We ran mBEEF on MnIr2Al3 (P4/mmm) and found that its net magnetic moment μ is 0.46 Bohr magnetons per atom.
When the (100) face of CrFeCo2 (I-4m2) (thickness t = 3.5 Å) is calculated with GGA-PBEsol, the net magnetic moment μ is 2.43 Bohr magnetons per atom.
When the (11-20) face of InNiO3 (R3c) (thickness t = 7.8 Å) is calculated with GGA-PBEsol, the net magnetic moment μ is 0.20 Bohr magnetons per atom.
When MnPd2Pt2Zn3 (Pmmm) is calculated with HSE, the net magnetic moment μ is 0.61 Bohr magnetons per atom.
We ran r²SCAN on SrRuFeO6 (P312) and found that its net magnetic moment μ is 0.67 Bohr magnetons per atom.
When the (001) surface of MoCo2 (Cmcm) (8.2 Å film) is calculated with WC, the net magnetic moment μ is 0.27 Bohr magnetons per atom.
When CoPt3Cu4 (P-1) is calculated with r²SCAN, the net magnetic moment μ is 0.27 Bohr magnetons per atom.
When the (100) face of Mn2Pt5Zn (Pbam) (thickness t = 8.1 Å) is calculated with HSE, the net magnetic moment μ is 1.25 Bohr magnetons per atom.
We ran HISS on β-RbCrCl3 (C2/m) (remark: not the ground state) and found that its net magnetic moment μ is 0.80 Bohr magnetons per atom.
When the (001) surface of Hf6Fe5Co (Immm) (6.6 Å film) is calculated with r²SCAN (remark: doubtful), the net magnetic moment μ is 0.53 Bohr magnetons per atom.
We ran PBEsol+SOC on the (110) face of TiMnIrGe (F-43m) (thickness t = 4.2 Å) (remark: doubtful) and found that its net magnetic moment μ is 0.43 Bohr magnetons per atom.
When a (10-10)-oriented slab of AgTl2VCl6 (~12 Å thick, indexed on the ordered crystal's axes) is calculated with HSE, the net magnetic moment μ is 0.20 Bohr magnetons per atom.